Computed values

SnSi3 (P3m1), neutral native silicon interstitial, Si-rich environment, 48 atoms per supercell by WC (remark: doubtful: it includes the strain energy of another functional's geometry) => formation energy 1.72 eV
CaIn2SnTe4 (P2/m), neutral native tellurium interstitial, 32-atom supercell, referenced to the pure elements by LDA (remark: doubtful: it includes the strain energy of another functional's geometry) => formation energy 0.81 eV
Ga2Al3 (R-3m), neutral aluminum vacancy defect (next to 9 Al and 3 Ga), Al-rich environment, 65 atoms per supercell by GGA-PBEsol (remark: doubtful) => formation energy 0.53 eV
In2NP (P3m1), neutral nitrogen vacancy defect (site 3 of 3), 36-atom supercell, referenced to the pure elements by MACE-MPA-0 (machine-learned potential) => formation energy 0.27 eV
WSn3S4Se4 (Cm), neutral sulfur vacancy defect (site 2 of 3), 24-atom supercell, referenced to the pure elements by MACE-MPA-0 (machine-learned potential) => formation energy 1.57 eV
In2Al2AsSb3 (P3m1), neutral aluminum vacancy defect (next to 1 As and 3 Sb), 32-atom supercell, referenced to the pure elements by HSE (remark: doubtful: it includes the strain energy of another functional's geometry) => formation energy 3.39 eV
Mg4NiCu2 (R-3m), neutral magnesium-on-nickel antisite defect, 28-atom supercell, referenced to the pure elements by r²SCAN => formation energy 0.53 eV
Mg6La2Si3 (P31m), neutral magnesium vacancy defect (7-fold site), 66-atom supercell, referenced to the pure elements by PET-OMat-S (machine-learned potential) => formation energy 1.25 eV
Pt4SSe5Te2 (P1), neutral sulfur-on-platinum antisite defect (site 4 of 4), 24-atom supercell, referenced to the pure elements by PET-OMat-S (machine-learned potential) (remark: doubtful: it includes the strain energy of another functional's geometry) => formation energy 2.52 eV
CoNi2 (Immm), neutral nickel vacancy defect, Ni-rich environment, 27 atoms per supercell by r²SCAN => formation energy 1.67 eV
Pt2AgSe3 (P-3m1), neutral silver-on-platinum antisite defect (6-fold site), 36-atom supercell, referenced to the pure elements by GGA-PBEsol => formation energy 0.75 eV
SrRhAs (P63/mmc), neutral As interstitial, 24-atom cell, from the pure elements by GGA-PBEsol => formation energy 0.17 eV
FePd9Ag2 (P4/mmm), neutral palladium vacancy defect (site 2 of 4), 24-atom supercell, referenced to the pure elements by r²SCAN => formation energy 1.10 eV
TaNbMo2P4 (P3m1), neutral native niobium interstitial, 48-atom supercell, referenced to the pure elements by GGA-PBEsol (remark: doubtful: a label or description may not fit the structure that was computed) => formation energy 5.69 eV
Co2Pd (P-62m), neutral cobalt vacancy defect (next to 6 Co and 6 Pd), Pd-rich environment, 36 atoms per supercell by MACE-MPA-0 (machine-learned potential) => formation energy 1.59 eV
Ti3Pt2NiSi3 (Imm2), neutral platinum vacancy defect, 36-atom supercell, referenced to the pure elements by MACE-MPA-0 (machine-learned potential) => formation energy 2.89 eV